Calculated properties

excess argon atom in a-Ti$_{35}$Si$_{22}$N$_{43}$, averaged over the simulated samples by r2SCAN meta-GGA (remark: not checked against measurements; leaves out a cell with no converged saddle; a learned potential made the glass) → zero-point correction to the activation energy of permeation (from Ar gas) 0.04 eV